DFT results

Formula; Space group; System; Method; Cell volume per atom [Å^3/atom]
Rb2HgPdF6; Fm-3m; -; hybrid DFT (HSE06); 17.6
K2NiPdF6; I4/m; -; r²SCAN+U; 14.1
Nb3W3Re2C2; P4mm; spin polarisation off; DFT (r2SCAN); 14.1
Li4SiS4; I-42m; -; r²SCANh; 19.5